Computed values

| Crystal | System | Functional | Remark | Result |
|---|---|---|---|---|
| Sn-O bond breaking by H2O in the water-solvated Sn(OH)3-OSn(OH)3 cluster model of SnO2 | 1 further explicit water, in pure water, hydrolysis | B3LYP-D4/C-PCM | this method missed its lab check; the metal has fewer neighbors than in many solids, so may react far more easily than its film; the metal may hold too few waters; ωB97M-V's barriers on metals are below measured ones; forms with a further bridge, which can be much lower, were left out | ΔG(lower → upper point) at T = 25 °C using the barrier-determining pair from ωB97M-V 28.6 kJ mol⁻¹ |
| amorphous phase of In-Ga-Zn-O with 1:1:4 cation stoichiometry | O atom (bonded to 4 Zn at 1.95 to 1.99 Å), quenched structure 1, no defects | DFT-r2SCAN | such values missed their lab check; a learned potential made the glass | C_Q(¹⁷O) 2.62 MHz; ηQ 0.14 |
| gas-phase dissociation SnMeF → SnMe + F | - | PBE0-D3(BJ)//ωB97X-D3(BJ) | not checked against measurements | BDE at 0 K 4.96 eV |
| clean MgO(100) surface | N atom (bonded to 3 Si, and to Mg of the surface) of intact adsorbed trisilylamine, surface concentration Γ = 0.71 nm⁻² | r2SCAN+rVV10 | at best metastable, as a reacted form is lower | shortest N–Si bond 1.76 angstrom; d_max(N–Si) 1.82 angstrom; adsorbate–substrate bond distance d(N–Mg) 2.43 angstrom; height z (z = 0 at the top heavy atom of the adsorbate-free surface) 2.4 angstrom |